Calculated properties

Q: What does RPBE on rescaled r²SCAN geometries give for He at a vacancy trap on the Ti sublattice of titanium silicide TiSi2 [No. 63] (He coordinated by 10 Si) (remark: not checked against measurements)?
A: The binding energy E_b between the vacancy and the He interstitial (zero-point vibrations omitted, positive if binding is favourable) is 2.72 eV and the E_b(He–vacancy) for interstitial He (positive = bound, incl. r²SCAN ZPE) is 2.75 eV.

Task: estimate the RPBE on rescaled r²SCAN geometries result for He at a vacancy trap on the Ti sublattice of titanium aluminum nitride TiAlN2 [No. 141] (He coordinated to 6 N, one Al atom shifted from its own site onto the Ti sublattice) (remark: not checked against measurements; the lone vacancy reconstructs, with one Al atom moved from its own site to a site of Ti).
Answer: binding energy E_b between the vacancy and the He interstitial (zero-point vibrations omitted, positive if binding is favourable) 3.78 eV and E_b(He–vacancy) for interstitial He (positive = bound, incl. r²SCAN ZPE) 3.82 eV

Task: estimate the RPBE on rescaled r²SCAN geometries result for He trapped at a vacancy of Co in CoAl [Pm-3m] (He next to 8 Al and 6 Co) (remark: not checked against measurements; run without spin, though r2SCAN would give the crystal moments).
Answer: binding energy E_b between the vacancy and the He interstitial (zero-point vibrations omitted, positive if binding is favourable) 3.58 eV and E_b(He–vacancy) for interstitial He (positive = bound, incl. r²SCAN ZPE) 3.58 eV

Task: estimate the r²SCAN+rVV10 on rescaled r²SCAN geometries result for He trapped at a vacancy of Si in IrSi [Pnma] (He next to 6 Ir and 2 Si) (remark: not checked against measurements).
Answer: binding energy E_b between the vacancy and the He interstitial (zero-point vibrations omitted, positive if binding is favourable) 1.94 eV and E_b(He–vacancy) for interstitial He (positive = bound, incl. r²SCAN ZPE) 2.01 eV

Q: What does r2SCAN meta-GGA give for He at a vacancy trap site in Pt [No. 225] (He coordinated by 12 Pt) (remark: not checked against measurements; run without spin, though r2SCAN would give the crystal moments)?
A: The binding energy E_b between the vacancy and the He interstitial (zero-point vibrations omitted, positive if binding is favourable) is 3.78 eV and the E_b of interstitial He to the vacancy (with ZPE, E_b > 0 for attraction) is 3.80 eV.